Computed values

With HSE06-D3(BJ)//r2SCAN+rVV10, we obtain for the etch step (*N)2(*NH)Si(SH) + H2O(g) → (*N)2Si(OH)(SH)···*NH2 (H2O adding across the Si-N back bond (to *NH)) on β-Si3N4(0001) with 6.0 NH2 and 6.0 NH per nm² (1.50 nm² cell) a calculated pre-reaction bandgap of the thin slab with surface states of 4.36 eV, a position of the slab's highest filled level prior to reaction, with the vacuum level set to zero of -5.16 eV, a lowest unoccupied level of the slab relative to the vacuum level before reaction of -0.80 eV, a calculated E_gap (thin slab, incl. surface states, TS) of 4.44 eV and a calculated E_g of the thin slab with adsorbed products, surface states included of 4.43 eV.

Calculations on Si-site Ni in 4H-SiC (4H polytype, charge 0, spin 1, on the hexagonal site of Si, about Cs symmetry, nucleus: Si with 4 C at 1.88 to 1.89 Å, 3.1 Å from the atom with the most spin, mean of 2 alike) with r2SCAN on HSE06 geometries (remark: the isotropic part lacks core polarization) yield a Fermi-contact hyperfine coupling a for silicon-29 of -5.88 MHz and an anisotropic ²⁹Si hyperfine constant b (A∥ = a + 2b) of -0.79 MHz.

With B3LYP-D4/C-PCM with 12 explicit outer waters, we obtain for [Mn(OH)₂(H₂O)₄]⁺ in aqueous solution (octahedron, 2S+1 = 5) an average Mn–OH bond length of 1.873 Å, an average Mn–O distance to the coordinated water molecules of 2.147 Å, an average number of solute–outer water hydrogen bonds with the solute as donor of 9.3 and an average number of hydrogen bonds accepted from outer-sphere water molecules of 5.

With DFT (r2SCAN), we obtain for cubic OsSi (Pm3̄m) (remark: not checked against measurements) a ρ₀λ product (constant mean free path approximation) of 16.1 ×10⁻¹⁶ Ω m².

Calculations on adsorbed Ta(CH₃)₃Cl₂ + adsorbed H → adsorbed Ta(CH₃)₃Cl + adsorbed HCl on Si-terminated TaSi₂(101̄2) with r2SCAN+rVV10//rev-vdW-DF2 (remark: the same calculation in rev-vdW-DF2 missed its lab check) yield a transition-state energy relative to the separately adsorbed reactants of 1.47 eV.

Calculations on the reaction ZrBr* + F* + HBr(g) → ZrBr2* + HF(g) at a top Zr atom (originally bonded to 6 F) on beta-ZrF₄ (100) (1.54 nm^2 surface supercell) with rev-vdW-DF2//r2SCAN+rVV10 (remark: not checked against measurements; a state may be metastable) yield a reaction energy ΔE for taking up the ligand of 0.43 eV.

With scalar-relativistic r2SCAN, we obtain for a pair of neutral Ca and W atoms in vacuum (sign convention: + for a positive W end, state: lowest found) a permanent dipole moment (PDM) at R = 2.2 Å of -4.24 D, a permanent dipole moment (PDM) at R = 2.4 Å of -0.98 D and a permanent dipole moment (PDM) at R = 2.6 Å of -1.12 D.

With DFT (r2SCAN), we obtain for near-interfacial V_O in an amorphous HfO₂/InGaZnO₄ bilayer, both layers amorphous (at a depth of 5.6 Å in amorphous HfO₂ from interface 2, 3-fold coordinated by Hf) (remark: one site in one model; shallow levels aren't counted; the defect moves or rebonds away from this site; a lower structure may be missing) a charge state stable throughout the band gap of amorphous InGaZnO₄ of 2 e.